gaseous AlH3, name: aluminium trihydride by CCSD(T)//ωB97X-D3(BJ) (remark: not checked against measurements) → vertical electron affinity (VEA) 0.17 eV, EA_adiab 0.37 eV, anion vertical electron detachment energy (VEDE) 0.92 eV
gaseous FeBr(CO)4, name: bromotetracarbonyliron by ωB97M-V//ωB97X-D3(BJ) (remark: not checked against measurements; the double hybrid and the other functionals disagree) → vertical electron affinity (VEA) 1.65 eV, EA_adiab 2.33 eV, anion vertical electron detachment energy (VEDE) 3.29 eV
gaseous TiCl3I, name: trichloroiodotitanium by ωB97M-V//ωB97X-D3(BJ) (remark: not checked against measurements; unsure, as CCSD(T) disagrees; probably a little low, as the bonds to iodine come out too short) → vertical electron affinity (VEA) 2.69 eV, anion vertical electron detachment energy (VEDE) 3.60 eV
gaseous VOCl2, name: dichlorooxovanadium by ωB97M-V//ωB97X-D3(BJ) (remark: not checked against measurements) → vertical electron affinity (VEA) 2.61 eV, EA_adiab 2.99 eV, anion vertical electron detachment energy (VEDE) 3.36 eV
gaseous V(OH)2, name: dihydroxovanadium by ωB97M-V//ωB97X-D3(BJ) (remark: not checked against measurements; spin-contaminated) → vertical electron affinity (VEA) 0.23 eV
gaseous Cl2, name: chlorine by r²SCAN-D4//ωB97X-D3(BJ) (remark: not checked against measurements) → vertical electron affinity (VEA) 0.90 eV, anion vertical electron detachment energy (VEDE) 4.22 eV
gaseous WCp(CO)(NO), name: carbonyl(cyclopentadienyl)(nitrosyl)tungsten by ωB97M-V//ωB97X-D3(BJ) (remark: not checked against measurements; a ground state's spin is unsure) → vertical electron affinity (VEA) 1.33 eV, EA_adiab 1.63 eV
gaseous [CuI]2, name: copper monoiodide dimer by B2GP-PLYP-D3(BJ)//ωB97X-D3(BJ) (remark: not checked against measurements; probably a little low, as the bonds to iodine come out too short) → vertical electron affinity (VEA) 0.60 eV, anion VDE (rearranged anion structure) 2.23 eV